First-principles data

A Zn atom (bonded to 3 O and 1 H; to 4 O without the defect; 1.74 Å from the defect) at interstitial H (charge -1; as H on metal; nearest metals Zn at 1.7 Å, Zn at 1.7 Å, Zn at 1.8 Å, In at 2.9 Å and Zn at 3.3 Å) in amorphous 5:1:6 indium-gallium-zinc oxide was studied in r2SCAN (remark: such values missed their lab check; a learned potential made the glass; usually not the lowest form at this charge; includes a lasting rearrangement of the glass), where its electric quadrupole interaction constant C_Q(⁶⁷Zn) equals 23.8 MHz and its ηQ equals 0.81.

Within HSE06 on r2SCAN geometries, a Zn atom (bonded to 4 O; 3.33 Å from the defect) at an O vacancy holding one H (charge -1; as H on metal; the missing O was bonded to 2 In, 1 Ga and 1 Zn; nearest metals In at 1.6 Å, In at 2.0 Å, Zn at 2.2 Å, Ga at 3.3 Å and Ga at 3.4 Å) in InGaZnO₄ (amorphous) (remark: such values missed their lab check; a learned potential made the glass; metals trap two of the electrons, and in HSE06 such forms are almost never as stable as charge +1) is found to have an electric quadrupole interaction constant C_Q(⁶⁷Zn) of 19.0 MHz.

Within LAK on r2SCAN geometries, a Zn atom (bonded to 4 O; 2.89 Å from the defect) at interstitial H (charge -1; as a hydroxyl; nearest metals Ga at 2.4 Å, In at 2.6 Å, Zn at 2.9 Å, Ga at 3.1 Å and Ga at 3.3 Å) in amorphous 1:1:2 indium-gallium-zinc oxide (remark: such values missed their lab check; a learned potential made the glass; metals trap two of the electrons, and in HSE06 such forms are almost never as stable as charge +1; includes a lasting rearrangement of the glass) is found to have an electric quadrupole interaction constant C_Q(⁶⁷Zn) of 17.0 MHz.

Within r2SCAN, a Zn atom (bonded to 4 O; 1.91 Å from the defect) at an O vacancy holding one H (charge +1; as H on metal; the missing O was bonded to 4 Zn; nearest metals Zn at 1.9 Å, Zn at 2.0 Å, Zn at 2.0 Å, Zn at 2.8 Å and Zn at 3.1 Å) in a-InZnO (In:Zn = 1:5) (remark: such values missed their lab check; a learned potential made the glass; the sign means little, as η is near 1) is found to have an electric quadrupole interaction constant C_Q(⁶⁷Zn) of 15.4 MHz and a ηQ of 0.94.

Within HSE06 on r2SCAN geometries, a Zn atom (bonded to 4 O; 2.53 Å from the defect) at interstitial H (charge +1; as a hydroxyl; nearest metals Zn at 2.5 Å, Zn at 2.5 Å, In at 2.7 Å, In at 2.9 Å and Zn at 3.1 Å) in a-InZnO (In:Zn = 1:2) (remark: such values missed their lab check; a learned potential made the glass; includes a lasting rearrangement of the glass) is found to have an electric quadrupole interaction constant C_Q(⁶⁷Zn) of 26.0 MHz.

Within r2SCAN, a Zn atom (neighbours O at 1.93, 1.94 and 2.04 Å; H at 1.59 Å; nearest metal Zn at 2.64 Å; 1.59 Å from the defect) at an O vacancy holding two H (charge 0; as two H on metals; the missing O was bonded to 2 In and 2 Zn; nearest metals Zn at 1.9 Å, Zn at 2.3 Å, In at 2.4 Å, In at 2.6 Å and Zn at 2.7 Å) in a-InZnO (In:Zn = 1:3) (remark: such values missed their lab check; a learned potential made the glass; includes a lasting rearrangement of the glass) is found to have an electric quadrupole interaction constant C_Q(⁶⁷Zn) of 17.9 MHz and a ηQ of 0.78.

A Zn atom (bonded to 4 O; to 3 O without the defect; 3.24 Å from the defect) at an O vacancy holding one H (charge +1; as H on metal; the missing O was bonded to 4 Zn; nearest metals Zn at 1.7 Å, Zn at 2.1 Å, Zn at 2.8 Å, Zn at 3.2 Å and Zn at 3.6 Å) in amorphous Ga-Zn oxide (Ga:Zn = 1:5) was studied in LAK on r2SCAN geometries (remark: such values missed their lab check; a learned potential made the glass; includes a lasting rearrangement of the glass), where its electric quadrupole interaction constant C_Q(⁶⁷Zn) equals -33.3 MHz.

Within r2SCAN with semicore states, a Zn atom (bonded to 4 O at 1.91 to 2.08 Å) in amorphous In-Ga-Zn oxide (In:Ga:Zn = 2:1:3) (defect-free, quenched sample 1) (remark: such values missed their lab check; a learned potential made the glass) is found to have an electric quadrupole interaction constant C_Q(⁶⁷Zn) of -18.7 MHz.

A Zn atom (bonded to 4 O; 4.00 Å from the defect) at an O vacancy holding two H (charge 0; as two H on metals; the missing O was bonded to 2 Ga and 1 Zn; nearest metals Ga at 1.8 Å, Zn at 2.0 Å, Zn at 2.5 Å, Zn at 2.6 Å and Zn at 3.5 Å) in a-GaZnO (Ga:Zn = 1:2) was studied in LAK on r2SCAN geometries (remark: such values missed their lab check; a learned potential made the glass; includes a lasting rearrangement of the glass), where its electric quadrupole interaction constant C_Q(⁶⁷Zn) equals 21.8 MHz.

Within r2SCAN, a Zn atom (bonded to 5 O; 3.09 Å from the defect) at an O vacancy holding one H (charge +1; as H on metal; the missing O was bonded to 3 Ga; nearest metals Ga at 1.7 Å, Ga at 2.0 Å, Ga at 2.7 Å, Zn at 3.2 Å and Zn at 3.2 Å) in a-GaZnO (Ga:Zn = 1:1) (remark: such values missed their lab check; a learned potential made the glass) is found to have an electric quadrupole interaction constant C_Q(⁶⁷Zn) of 13.1 MHz and a ηQ of 0.14.

Within LAK on r2SCAN geometries, a Zn atom (bonded to 5 O; 3.82 Å from the defect) at an O vacancy holding one H (charge +1; as H on metal; the missing O was bonded to 4 In; nearest metals In at 2.0 Å, In at 2.2 Å, In at 2.8 Å, In at 3.0 Å and In at 3.6 Å) in a-InZnO (In:Zn = 5:1) (remark: such values missed their lab check; a learned potential made the glass) is found to have an electric quadrupole interaction constant C_Q(⁶⁷Zn) of 35.5 MHz.

Within LAK on r2SCAN geometries, a Zn atom (neighbours O at 1.92, 1.96 and 1.98 Å; H at 1.76 Å; nearest metal Ga at 2.96 Å; 1.76 Å from the defect) at interstitial H (charge -1; as H on metal; nearest metals Zn at 1.8 Å, In at 1.8 Å, Ga at 2.6 Å, Zn at 2.9 Å and Zn at 3.0 Å) in amorphous In-Ga-Zn oxide (In:Ga:Zn = 1:3:2) (remark: such values missed their lab check; a learned potential made the glass; usually not the lowest form at this charge) is found to have an electric quadrupole interaction constant C_Q(⁶⁷Zn) of 29.4 MHz and a ηQ of 0.57.

Within r2SCAN with semicore states, a Zn atom (bonded to 4 O at 1.87 to 2.08 Å) in amorphous 5:1:3 indium-gallium-zinc oxide (defect-free, quenched sample 2) (remark: such values missed their lab check; a learned potential made the glass) is found to have an electric quadrupole interaction constant C_Q(⁶⁷Zn) of -23.8 MHz.

A Zn atom (bonded to 4 O at 1.91 to 2.00 Å) in amorphous 1:1:4 indium-gallium-zinc oxide (defect-free, quenched sample 4) was studied in r2SCAN (remark: such values missed their lab check; a learned potential made the glass), where its electric quadrupole interaction constant C_Q(⁶⁷Zn) equals 22.6 MHz and its ηQ equals 0.47.

Within r2SCAN, a Zn atom (bonded to 4 O; 3.93 Å from the defect) at an O vacancy holding two H (charge +2; as one H on metal and a hydroxyl; the missing O was bonded to 4 In; nearest metals In at 1.9 Å, In at 2.2 Å, In at 2.3 Å, In at 2.3 Å and Zn at 3.5 Å) in a-InZnO (In:Zn = 1:1) (remark: such values missed their lab check; a learned potential made the glass) is found to have an electric quadrupole interaction constant C_Q(⁶⁷Zn) of 21.4 MHz and a ηQ of 0.52.

Within HSE06 on r2SCAN geometries, a Zn atom (bonded to 5 O; 3.97 Å from the defect) at an O vacancy (charge 0; the missing O was bonded to 3 In; nearest metals In at 1.6 Å, In at 2.0 Å, In at 2.3 Å, In at 3.6 Å and In at 3.6 Å) in a-InZnO (In:Zn = 2:1) (remark: such values missed their lab check; a learned potential made the glass; it may ionize in a larger cell) is found to have an electric quadrupole interaction constant C_Q(⁶⁷Zn) of 11.0 MHz.

Within r2SCAN, a Zn atom (bonded to 4 O; 3.46 Å from the defect) at an O vacancy holding two H (charge 0; as two H on metals; the missing O was bonded to 1 In, 1 Ga and 1 Zn; nearest metals Ga at 2.2 Å, Zn at 2.2 Å, In at 2.3 Å, Zn at 3.3 Å and Zn at 3.5 Å) in amorphous 1:3:6 indium-gallium-zinc oxide (remark: such values missed their lab check; a learned potential made the glass) is found to have an electric quadrupole interaction constant C_Q(⁶⁷Zn) of -18.5 MHz and a ηQ of 0.33.

A Zn atom (with a share of the trapped electrons; neighbours O at 1.89, 1.98 and 2.27 Å; nearest metal Ga at 2.33 Å; 1.76 Å from the defect) at an O vacancy holding one H (charge -1; as H on metal; the missing O was bonded to 2 In and 1 Zn; nearest metals Ga at 1.1 Å, Zn at 1.8 Å, Zn at 2.0 Å, In at 3.3 Å and Zn at 3.4 Å) in amorphous In-Ga-Zn oxide (In:Ga:Zn = 3:1:1) was studied in LAK on r2SCAN geometries (remark: such values missed their lab check; a learned potential made the glass; it may ionize in a larger cell; metals trap two of the electrons, and in HSE06 such forms are almost never as stable as charge +1), where its electric quadrupole interaction constant C_Q(⁶⁷Zn) equals 36.0 MHz and its ηQ equals 0.77.

A Zn atom (bonded to 4 O and 1 H; to 4 O without the defect; 2.01 Å from the defect) at interstitial H (charge -1; as H on metal; nearest metals In at 1.9 Å, Zn at 2.0 Å, In at 2.0 Å, Ga at 3.2 Å and In at 3.5 Å) in amorphous 4:1:1 indium-gallium-zinc oxide was studied in HSE06 on r2SCAN geometries (remark: such values missed their lab check; a learned potential made the glass; usually not the lowest form at this charge), where its electric quadrupole interaction constant C_Q(⁶⁷Zn) equals -17.1 MHz.

Within LAK on r2SCAN geometries, a Zn atom (bonded to 4 O at 1.92 to 2.10 Å) in amorphous In-Ga-Zn oxide (In:Ga:Zn = 4:2:3) (defect-free, quenched sample 2) (remark: such values missed their lab check; a learned potential made the glass) is found to have an electric quadrupole interaction constant C_Q(⁶⁷Zn) of 28.1 MHz.

Within r2SCAN, a Zn atom (bonded to 4 O at 1.94 to 2.06 Å) in amorphous 3:1:2 indium-gallium-zinc oxide (defect-free, quenched sample 7) (remark: such values missed their lab check; a learned potential made the glass) is found to have an electric quadrupole interaction constant C_Q(⁶⁷Zn) of 14.6 MHz and a ηQ of 0.61.